Relaxed structures from a DFT study of Be on In's site at the In core of the perfect 60° dislocation in InP (F-43m)

They can include metastable forms and reference structures, such as a clean host or a free molecule. Learned potentials proposed many of the starting structures, and made any amorphous part.

Carriers that the clean core traps (288 In and 288 P atoms, charge -1, net moment 1 μB), relaxed in r2SCAN:
576
Lattice="19.6787 -20.5315 -0.9592 23.5939 20.5315 0.4259 0 0 16.707" pbc="T T T"
P 23.934 -3.846 -0.062
In 19.052 -2.976 -0.066
In 26.346 -2.983 -0.058
P 16.711 -3.883 0.041
P 21.712 -7.256 0.125
P 29.091 -7.187 0.136
In 24.117 -6.406 0.091
P 31.581 -3.563 0.08
P 21.517 -17.53 0.211
In 23.974 -16.656 0.205
P 24.138 -14.089 0.225
In 26.584 -13.255 0.23
P 26.643 -10.669 0.192
In 21.776 -9.816 0.201
In 29.078 -9.798 0.216
In 16.906 -6.421 0.209
In 31.519 -6.214 0.189
P 11.422 -0.632 0.239
In 16.801 -16.684 0.27
P 16.948 -14.129 0.34
In 19.341 -13.243 0.265
P 19.378 -10.686 0.263
In 14.621 -9.853 0.401
P 14.551 -7.322 0.412
In 34.215 -2.879 0.396
P 12.243 -10.718 0.54
In 12.063 -3.086 0.456
In 9.826 -6.618 0.646
P 42.154 -0.466 0.577
In 37.491 0.426 0.593
P 35.032 -0.414 0.661
P 7.41 -7.33 0.772
P 9.803 -4.129 0.804
P 38.001 2.951 0.771
In 5.356 -2.931 0.934
In 35.853 7.295 0.895
In 33.439 4.058 0.952
P 33.437 6.568 1.013
P 6.043 -0.446 1.142
In 1.326 0.468 1.104
P 31.074 3.216 1.131
In 31.015 10.684 1.115
In 8.573 0.385 1.165
P 9.214 2.9 1.195
In 28.655 7.363 1.202
P 28.613 9.888 1.223
In 11.796 3.608 1.278
P 11.773 6.255 1.256
P 26.309 6.421 1.315
In 14.188 7.211 1.321
P 14.207 9.827 1.256
P 21.484 9.811 1.344
In 16.644 10.673 1.324
In 23.883 10.692 1.313
P 23.949 13.25 1.348
P 16.725 13.255 1.322
In 26.342 14.157 1.303
P 16.856 2.954 1.444
In 26.453 3.873 1.371
P 19.114 6.388 1.384
In 21.519 7.249 1.375
In 19.171 14.093 1.364
P 19.404 16.654 1.427
P 26.543 16.706 1.396
In 21.86 17.548 1.436
P 14.921 -0.558 1.467
P 24.107 2.96 1.477
In 19.264 3.822 1.475
In 17.262 0.402 1.631
P 22.158 -0.464 1.721
P 29.312 -0.421 1.703
In 24.524 0.425 1.71
In 31.456 0.817 1.85
P 20.282 -3.851 2.042
In 22.665 -2.989 2.001
P 27.68 -3.802 2.067
In 15.501 -3.007 2.111
In 30.123 -2.882 2.104
P 25.374 -7.244 2.191
In 20.487 -6.402 2.207
In 27.797 -6.376 2.208
P 17.937 -17.569 2.349
In 20.353 -16.659 2.305
P 20.522 -14.101 2.347
In 22.939 -13.232 2.314
P 22.991 -10.666 2.291
P 30.277 -10.722 2.317
In 25.413 -9.817 2.273
P 18.109 -7.279 2.298
P 32.73 -7.16 2.301
In 15.797 -13.243 2.44
In 18.186 -9.826 2.356
In 35.202 -6.386 2.447
P 15.805 -10.703 2.477
In 13.361 -6.483 2.514
P 13.222 -3.962 2.523
P 35.396 -3.812 2.493
In 11.048 -9.914 2.645
In 37.911 -2.991 2.56
P 11.015 -7.405 2.716
P 38.591 -0.49 2.677
In 41.031 0.431 2.67
In 34.026 0.653 2.792
In 6.284 -6.44 2.878
In 8.775 -3.175 2.92
In 36.932 3.903 2.874
P 6.373 -3.905 3.003
P 34.542 3.143 3.017
P 37.007 6.435 2.967
In 32.251 7.37 3.119
P 2.454 -0.425 3.189
In 4.921 0.465 3.226
In 29.919 4.059 3.228
P 32.217 9.886 3.187
P 9.526 -0.733 3.284
P 5.48 2.996 3.251
In 7.99 3.798 3.278
P 8.104 6.384 3.282
P 29.856 6.572 3.279
In 10.569 7.189 3.331
In 13.004 10.75 3.329
In 27.441 10.734 3.322
In 13.558 0.257 3.43
P 13.137 2.84 3.389
P 15.45 6.369 3.425
In 25.114 7.278 3.406
P 17.861 9.808 3.418
P 25.066 9.83 3.396
In 20.281 10.665 3.433
P 27.478 13.271 3.38
In 22.778 14.114 3.444
P 27.646 3.009 3.466
In 15.553 3.782 3.501
P 22.733 6.395 3.467
In 17.874 7.233 3.463
P 20.363 13.231 3.45
P 23.009 16.67 3.517
In 25.429 17.594 3.496
P 20.515 2.966 3.582
In 22.897 3.839 3.552
P 18.54 -0.459 3.762
P 25.755 -0.467 3.832
In 20.914 0.422 3.775
In 28.084 0.493 3.754
P 23.934 -3.846 4.115
In 19.052 -2.976 4.11
In 26.346 -2.982 4.119
P 16.711 -3.883 4.218
P 21.712 -7.256 4.302
P 29.091 -7.187 4.313
In 24.117 -6.406 4.268
P 31.581 -3.564 4.257
P 21.518 -17.53 4.388
In 16.801 -16.684 4.447
In 23.974 -16.656 4.381
P 24.138 -14.089 4.402
In 26.584 -13.255 4.406
In 19.341 -13.243 4.442
P 19.378 -10.686 4.44
P 26.643 -10.669 4.369
In 21.776 -9.816 4.378
In 29.078 -9.798 4.393
In 16.906 -6.421 4.386
In 31.519 -6.214 4.365
P 11.422 -0.632 4.415
P 16.948 -14.129 4.517
In 14.621 -9.853 4.578
P 14.551 -7.322 4.588
In 12.063 -3.086 4.633
In 34.215 -2.879 4.573
P 12.243 -10.718 4.717
In 9.826 -6.618 4.822
P 42.154 -0.467 4.754
P 35.032 -0.413 4.838
In 37.491 0.425 4.77
P 7.41 -7.33 4.948
P 38.001 2.951 4.947
P 9.803 -4.129 4.98
In 5.356 -2.931 5.111
In 33.439 4.057 5.129
In 35.852 7.296 5.071
P 33.437 6.568 5.19
P 6.043 -0.446 5.319
In 8.573 0.385 5.341
In 1.327 0.468 5.281
P 31.073 3.216 5.308
In 31.015 10.684 5.292
P 9.214 2.9 5.371
P 11.773 6.255 5.432
In 28.654 7.364 5.379
P 14.207 9.827 5.433
P 28.613 9.888 5.399
In 11.796 3.608 5.455
In 26.453 3.873 5.548
P 26.309 6.421 5.492
In 14.188 7.211 5.497
P 21.485 9.811 5.521
In 16.644 10.673 5.501
In 23.883 10.692 5.49
P 23.949 13.25 5.525
P 16.725 13.255 5.499
In 19.171 14.093 5.541
In 26.342 14.157 5.48
P 14.921 -0.558 5.643
P 16.856 2.954 5.621
P 19.114 6.388 5.561
In 21.519 7.249 5.552
P 19.404 16.654 5.604
P 26.543 16.705 5.573
In 21.86 17.548 5.612
P 24.107 2.96 5.653
In 19.264 3.822 5.652
In 17.262 0.402 5.808
P 22.158 -0.464 5.898
P 29.311 -0.421 5.88
In 24.524 0.425 5.887
In 31.456 0.816 6.024
P 20.282 -3.851 6.219
P 27.68 -3.802 6.244
In 22.664 -2.989 6.178
In 15.501 -3.007 6.287
In 30.123 -2.882 6.281
P 25.374 -7.244 6.368
In 20.487 -6.402 6.384
In 27.796 -6.376 6.384
P 17.937 -17.569 6.526
In 20.353 -16.659 6.482
P 20.522 -14.101 6.524
In 22.939 -13.232 6.491
P 22.991 -10.666 6.468
P 30.277 -10.722 6.494
In 18.186 -9.826 6.533
In 25.412 -9.817 6.45
P 18.109 -7.279 6.474
P 32.73 -7.16 6.478
In 15.797 -13.243 6.616
In 35.202 -6.386 6.624
P 15.805 -10.703 6.654
In 13.361 -6.483 6.69
P 13.222 -3.962 6.699
P 35.396 -3.812 6.67
In 37.911 -2.991 6.736
In 11.048 -9.914 6.822
In 41.031 0.431 6.847
P 11.015 -7.405 6.893
P 38.591 -0.49 6.853
In 34.025 0.653 6.969
In 6.284 -6.44 7.055
In 8.775 -3.175 7.097
In 36.932 3.903 7.05
P 37.007 6.435 7.144
P 6.373 -3.905 7.18
P 34.542 3.143 7.194
In 32.251 7.371 7.295
P 2.454 -0.426 7.366
In 4.921 0.465 7.402
P 5.48 2.996 7.428
In 29.918 4.06 7.404
P 32.217 9.886 7.363
P 9.526 -0.733 7.461
In 7.99 3.798 7.455
P 8.104 6.384 7.459
P 29.856 6.572 7.456
In 10.569 7.189 7.508
In 13.004 10.75 7.506
In 27.441 10.733 7.499
In 13.558 0.257 7.607
P 13.137 2.84 7.566
P 27.646 3.009 7.642
P 15.45 6.369 7.602
P 22.733 6.395 7.643
In 17.874 7.233 7.64
In 25.114 7.278 7.583
P 17.861 9.808 7.595
P 25.066 9.83 7.573
In 20.281 10.665 7.61
P 20.363 13.231 7.627
P 27.478 13.271 7.556
In 22.778 14.114 7.62
In 15.553 3.782 7.678
In 22.897 3.839 7.729
P 23.009 16.67 7.694
In 25.429 17.594 7.672
P 20.515 2.966 7.759
P 18.54 -0.459 7.939
In 28.084 0.493 7.93
P 25.755 -0.467 8.008
In 20.914 0.422 7.952
P 23.934 -3.846 8.292
In 19.052 -2.976 8.287
In 26.346 -2.982 8.296
In 24.117 -6.406 8.445
P 16.711 -3.883 8.394
P 31.581 -3.563 8.433
P 26.643 -10.669 8.546
P 21.712 -7.256 8.479
P 29.091 -7.187 8.49
In 31.519 -6.214 8.542
P 21.518 -17.53 8.565
In 16.801 -16.684 8.624
In 23.974 -16.656 8.558
P 24.138 -14.089 8.579
In 26.584 -13.255 8.583
In 19.341 -13.243 8.618
P 19.378 -10.686 8.617
In 21.776 -9.816 8.555
In 29.078 -9.798 8.569
In 16.907 -6.421 8.563
P 11.422 -0.632 8.592
P 16.948 -14.129 8.694
In 34.215 -2.879 8.75
In 14.621 -9.853 8.754
P 14.551 -7.322 8.765
In 12.063 -3.086 8.809
P 12.243 -10.717 8.893
P 42.154 -0.466 8.931
In 37.491 0.425 8.947
In 9.826 -6.618 8.999
P 35.032 -0.414 9.014
P 7.41 -7.33 9.125
P 38.001 2.951 9.124
P 9.803 -4.129 9.157
In 35.853 7.296 9.248
In 5.356 -2.931 9.287
In 33.439 4.058 9.306
P 33.437 6.568 9.367
P 6.043 -0.446 9.496
In 8.573 0.385 9.518
In 1.326 0.468 9.458
P 9.214 2.9 9.548
P 31.073 3.218 9.484
In 31.015 10.684 9.468
In 11.796 3.608 9.632
P 11.773 6.255 9.609
In 28.654 7.364 9.556
P 14.207 9.827 9.609
P 28.613 9.888 9.576
In 26.453 3.873 9.724
P 19.114 6.388 9.737
P 26.309 6.421 9.669
In 14.188 7.211 9.674
In 21.519 7.249 9.728
P 21.484 9.811 9.698
In 16.644 10.673 9.677
In 23.883 10.692 9.667
P 23.949 13.25 9.701
P 16.725 13.255 9.676
In 19.171 14.093 9.718
In 26.342 14.157 9.657
P 26.543 16.705 9.75
P 14.921 -0.558 9.82
P 16.856 2.954 9.798
P 24.107 2.96 9.83
In 19.264 3.822 9.828
P 19.404 16.654 9.781
In 21.86 17.548 9.789
In 17.262 0.402 9.985
P 22.158 -0.464 10.075
P 29.312 -0.421 10.056
In 24.524 0.425 10.064
In 31.457 0.817 10.194
P 20.282 -3.851 10.396
P 27.68 -3.801 10.42
In 22.665 -2.989 10.355
P 25.374 -7.244 10.545
In 15.501 -3.007 10.464
In 30.123 -2.882 10.457
P 22.991 -10.666 10.645
In 25.413 -9.817 10.627
In 20.487 -6.402 10.561
In 27.797 -6.376 10.561
P 17.936 -17.569 10.703
In 20.353 -16.659 10.659
P 20.522 -14.101 10.701
In 22.939 -13.232 10.668
P 30.277 -10.722 10.671
In 18.186 -9.826 10.71
P 18.109 -7.279 10.651
P 32.73 -7.16 10.654
In 15.797 -13.243 10.793
P 15.805 -10.703 10.831
In 35.203 -6.386 10.801
P 35.396 -3.812 10.846
In 13.361 -6.483 10.867
P 13.222 -3.962 10.876
In 37.911 -2.991 10.913
In 11.048 -9.914 10.998
P 38.59 -0.49 11.03
In 41.031 0.431 11.024
P 11.015 -7.405 11.069
In 34.024 0.653 11.145
In 6.284 -6.44 11.232
In 36.931 3.903 11.227
In 8.775 -3.175 11.274
P 37.007 6.435 11.321
P 6.373 -3.905 11.357
P 34.542 3.142 11.37
P 2.454 -0.426 11.543
In 32.251 7.37 11.472
P 32.217 9.886 11.54
P 9.526 -0.733 11.638
In 4.921 0.465 11.579
P 5.48 2.996 11.604
In 7.99 3.798 11.632
In 29.918 4.059 11.582
P 8.104 6.384 11.636
P 29.856 6.572 11.633
P 13.137 2.84 11.742
In 10.569 7.189 11.685
P 25.066 9.83 11.749
In 13.004 10.75 11.683
In 27.441 10.734 11.676
P 27.478 13.271 11.733
In 13.558 0.257 11.784
P 27.646 3.009 11.819
P 15.45 6.369 11.779
P 22.733 6.395 11.82
In 17.874 7.233 11.816
In 25.114 7.278 11.76
P 17.861 9.808 11.772
In 20.281 10.665 11.787
P 20.363 13.231 11.804
In 22.778 14.114 11.797
In 25.429 17.594 11.849
P 20.515 2.966 11.936
In 15.553 3.782 11.854
In 22.897 3.839 11.906
P 23.009 16.67 11.87
P 18.54 -0.459 12.116
In 20.914 0.422 12.129
In 28.086 0.493 12.107
P 25.756 -0.466 12.185
P 23.934 -3.846 12.468
In 19.052 -2.976 12.464
In 26.347 -2.982 12.473
In 24.118 -6.406 12.621
P 16.711 -3.883 12.571
P 31.581 -3.563 12.61
P 21.518 -17.53 12.741
In 23.974 -16.656 12.735
P 26.643 -10.669 12.722
In 21.776 -9.816 12.732
In 29.078 -9.798 12.746
P 21.712 -7.256 12.655
P 29.091 -7.187 12.667
In 16.906 -6.421 12.74
In 31.519 -6.214 12.719
In 16.801 -16.684 12.801
P 24.138 -14.089 12.755
In 26.584 -13.255 12.76
In 19.341 -13.243 12.795
P 19.378 -10.686 12.794
P 11.422 -0.632 12.769
P 16.947 -14.129 12.87
In 14.621 -9.853 12.931
P 14.551 -7.322 12.942
In 34.214 -2.879 12.927
In 12.063 -3.086 12.986
P 12.243 -10.718 13.07
P 42.154 -0.467 13.107
In 37.489 0.426 13.123
In 9.826 -6.618 13.176
P 35.03 -0.413 13.191
P 7.41 -7.33 13.302
P 9.803 -4.129 13.334
P 38 2.951 13.301
In 35.852 7.296 13.425
In 5.356 -2.931 13.464
In 33.44 4.057 13.482
P 33.437 6.568 13.544
In 1.326 0.468 13.634
In 31.015 10.684 13.645
P 6.043 -0.446 13.673
In 8.573 0.385 13.695
P 9.214 2.9 13.725
P 31.074 3.216 13.661
In 28.654 7.364 13.733
In 11.796 3.608 13.809
P 11.773 6.255 13.786
P 26.309 6.421 13.845
P 14.207 9.827 13.786
P 28.613 9.888 13.753
In 23.883 10.692 13.844
In 26.342 14.157 13.834
In 26.453 3.873 13.902
P 19.114 6.388 13.914
In 14.188 7.211 13.851
In 21.519 7.249 13.905
P 21.484 9.811 13.875
In 16.644 10.673 13.854
P 23.949 13.25 13.878
P 16.725 13.255 13.852
In 19.171 14.093 13.895
P 26.543 16.706 13.926
P 14.921 -0.558 13.997
P 16.856 2.954 13.975
P 24.107 2.96 14.007
In 19.264 3.822 14.005
P 19.404 16.654 13.958
In 21.86 17.548 13.966
P 29.312 -0.421 14.234
In 17.262 0.402 14.162
In 24.524 0.425 14.24
P 22.158 -0.464 14.252
In 31.455 0.818 14.387
In 22.665 -2.989 14.531
P 20.282 -3.851 14.572
P 27.68 -3.801 14.597
In 15.501 -3.007 14.641
In 30.123 -2.882 14.634
P 25.374 -7.244 14.722
In 20.487 -6.402 14.738
In 27.797 -6.376 14.738
In 20.353 -16.659 14.835
In 22.939 -13.232 14.844
P 22.991 -10.666 14.821
P 30.277 -10.722 14.847
In 25.413 -9.817 14.804
P 18.109 -7.279 14.828
P 32.73 -7.16 14.831
P 17.936 -17.569 14.88
P 20.522 -14.101 14.878
In 18.186 -9.826 14.886
In 15.797 -13.243 14.97
P 15.805 -10.703 15.008
In 13.361 -6.483 15.044
In 35.202 -6.386 14.978
P 35.396 -3.812 15.023
P 13.222 -3.962 15.053
In 37.911 -2.991 15.09
In 11.048 -9.914 15.175
P 11.015 -7.405 15.246
P 38.59 -0.49 15.207
In 41.031 0.431 15.201
In 34.027 0.654 15.323
In 6.284 -6.44 15.408
In 36.932 3.903 15.404
P 6.373 -3.905 15.534
In 8.775 -3.175 15.451
P 34.542 3.143 15.547
P 37.007 6.435 15.498
In 32.251 7.37 15.649
P 2.454 -0.425 15.72
P 32.217 9.886 15.717
P 9.526 -0.733 15.815
In 4.921 0.465 15.756
P 5.48 2.996 15.781
In 7.99 3.798 15.809
In 29.919 4.059 15.758
P 8.105 6.384 15.813
P 29.856 6.572 15.81
P 13.137 2.84 15.919
In 10.569 7.189 15.861
In 25.114 7.278 15.937
P 17.861 9.808 15.948
P 25.066 9.83 15.926
In 13.004 10.75 15.859
In 27.441 10.734 15.853
P 27.478 13.271 15.91
In 13.558 0.257 15.96
P 27.646 3.009 15.996
In 15.553 3.782 16.031
P 15.45 6.369 15.956
P 22.733 6.395 15.997
In 17.874 7.233 15.993
In 20.281 10.665 15.963
P 20.363 13.231 15.981
In 22.778 14.114 15.974
P 23.009 16.67 16.047
In 25.429 17.594 16.026
P 20.515 2.966 16.112
In 22.897 3.839 16.083
P 18.54 -0.459 16.293
In 20.914 0.422 16.305
In 28.084 0.493 16.284
P 25.755 -0.467 16.362
